Simulation summary

1. trigonal ScGaAlN3 (P3m1), neutral Ga-on-Al antisite, 24-atom cell: GGA-PBE mean outward shift of the defect site's first shell of neighbours 0.038 Å, largest shift of a host atom 0.039 Å
2. rhombohedral ordered Mg0.5Cd0.5Sn0.5Si0.5O3 (R3), neutral Mg vacancy, 70-atom cell: r²SCAN mean outward shift of the defect site's first shell of neighbours 0.119 Å, largest shift of a host atom 0.201 Å
3. trigonal Mg3MnZn2O6 (P3m1), neutral Mg vacancy (site 1 of 3), 36-atom cell: GGA-PBEsol (remark: not the ground state) mean outward shift of the defect site's first shell of neighbours 0.154 Å, largest shift of a host atom 0.768 Å
4. trigonal NaBaBi (P31m), neutral Bi vacancy (next to 6 Ba and 3 Na), 27-atom cell: GGA-PBEsol mean outward shift of the defect site's first shell of neighbours 0.032 Å, largest shift of a host atom 0.083 Å
5. CoPt2Ni (P2/m), neutral Ni vacancy, 32-atom cell: GGA-PBEsol mean outward shift of the defect site's first shell of neighbours -0.017 Å, largest shift of a host atom 0.038 Å
6. Hf2TiVO8 (P2/m), neutral O vacancy (next to 2 Hf and 1 V), 24-atom cell: GGA-PBEsol mean outward shift of the defect site's first shell of neighbours 0.076 Å, largest shift of a host atom 0.159 Å
7. B20 MnSi (P213), neutral Si-on-Mn antisite, 32-atom cell: r²SCAN mean outward shift of the defect site's first shell of neighbours 0.023 Å, largest shift of a host atom 0.162 Å
8. WMoTe4 (P-6m2), neutral Te vacancy (next to 3 W), 24-atom cell: rev-vdW-DF2 mean outward shift of the defect site's first shell of neighbours -0.191 Å, largest shift of a host atom 0.236 Å
9. trigonal Pt2Al3 (P-3m1), neutral Pt-on-Al antisite (11-fold site), under -0.8% of biaxial strain in the (0001) plane, 45-atom cell: GGA-PBEsol mean outward shift of the defect site's first shell of neighbours -0.010 Å, largest shift of a host atom 0.234 Å
10. tetragonal W2B (ditungsten boride) (I4/mcm), neutral W vacancy, 24-atom cell: GGA-PBEsol mean outward shift of the defect site's first shell of neighbours -0.043 Å, largest shift of a host atom 0.110 Å
11. hexagonal LaH2F (P6/mmm), neutral F vacancy, 32-atom cell: GGA-PBEsol mean outward shift of the defect site's first shell of neighbours 0.045 Å, largest shift of a host atom 0.417 Å
12. orthorhombic TiTa2NbAl12 (Pmmm), neutral Al vacancy (site 1 of 6), 32-atom cell: GGA-PBE mean outward shift of the defect site's first shell of neighbours -0.034 Å, largest shift of a host atom 0.070 Å